adsorbate-free Ir(111), surface Ir atom (bonded to 9 Ir, and to Si of the adsorbate; 0.1 Å above the adsorbate-free surface's top heavy atom; one of 3 alike) beside reacted SiCl2 (split into ClSi (on Ir) and Cl (on Ir)), coverage 0.98 per nm² by RPBE ΔSCF on r²SCAN+rVV10 geometries (remark: its lab check passed, but had no case like this; other products may be lower) => core-level Ir 4f7/2 binding energy (from the Fermi level, calibrated to one measured line) 60.40 eV, core-level Ir 4f7/2 binding-energy shift (relative to the substrate's own line) -0.41 eV